DFT results

monoclinic HfO2 (P21/c), Mg on Hf's site next to Ti on Hf's site, net spin 0 μB at charge 0 and 1 μB at charge -1, in a metastable form at charge 0 by HSE (remark: may be a broken-symmetry spin state; one charge is never the lowest (negative U)) -> ΔQ (0/-1) 3.53 amu^½ Å, largest atom displacement on changing charge state, 0/-1 0.17 Å
H interstitial near the interface of SiO2 and Si0.75Ge0.25(110) strained to Si, amorphous SiO2 layer, 1.3 Å away from interface 1, bonded to 1 oxygen when the charge is +1 and to 1 silicon when it is -1 by HSE (remark: one site in one model; its rebonding leaves an atom further out short of a bond; this method missed its lab check; includes rebonding) -> ΔQ (+1/-1) 7.3 amu^½ Å
InGaZnO4 (P2/m), Hf on In's site next to interstitial O, with its cations ordered, on the In site with 6 O neighbours at a mean 2.19 Å, net spin 1 μB at charge +2 and 0 μB at charge +1 by DD-r2SCAN -> ΔQ (+2/+1) 3.55 amu^½ Å, largest atom displacement on changing charge state, +2/+1 0.19 Å
c-Si, substitutional Sn atom adjacent to an interstitial C atom (Sn_Si–C_i), total magnetization (μB): 0 for q = 0, 1 for q = -1 by HSE -> ΔQ (0/-1) 1.37 amu^½ Å, largest atom displacement on changing charge state, 0/-1 0.12 Å
bixbyite In2O3 (No. 206), Tc at the In position (Tc_In), In site, CN = 6 (O), d_avg = 2.19 Å, M = 1 μB (q = +3), 2 μB (q = +2) by HSE -> ΔQ (+3/+2) 2.31 amu^½ Å, largest atom displacement on changing charge state, +3/+2 0.18 Å
α-Al2O3 (No. 167), Mn at the Al position (Mn_Al), total magnetization (μB): 3 for q = +1, 4 for q = 0 by HISS -> ΔQ (+1/0) 1.49 amu^½ Å, largest atom displacement on changing charge state, +1/0 0.19 Å
rutile (TiO2), Au at the Ti position (Au_Ti), total magnetization (μB): 0 for q = +1, 1 for q = 0 by HISS (remark: one charge is never the lowest (negative U); depends on the cell's size; a lower state was found) -> ΔQ (+1/0) 1.42 amu^½ Å, largest atom displacement on changing charge state, +1/0 0.16 Å
α-GaN, B at the Ga position adjacent to Li at the Ga position (B_Ga–Li_Ga), total spin moment of 1 μB in the +1 charge state and 0 μB in the 0 charge state, with a metastable structure in the +1 charge state by HSE (remark: the same atoms are lower as another defect) -> ΔQ (+1/0) 1.76 amu^½ Å, largest atom displacement on changing charge state, +1/0 0.20 Å